Simulation summary

Q: What does PBEsol give for the (101) surface of Ti4SiBi2 in I4/mcm (8.9 Å film)?
A: The work function is 3.82 eV.

Q: What does PBEsol give for WSi3C4 in Fmm2?
A: The electronic DOS in a window of about ±0.4 eV centered on the Fermi energy is 0.499 states/eV per atom.

Task: estimate the rVV10 result for a tetragonal AuAg2In(100) slab in I-4m2, no. 119 (8.3 Å film) (remark: doubtful: it includes the strain energy of another functional's geometry).
Answer: surface energy 0.91 J/m²

Task: estimate the HSE06 result for V_N⁰ in cubic Ba4SrB3N6 in Im-3m, no. 229 (28-atom cell, from the pure elements) (remark: doubtful: it includes the strain energy of another functional's geometry).
Answer: formation energy 3.79 eV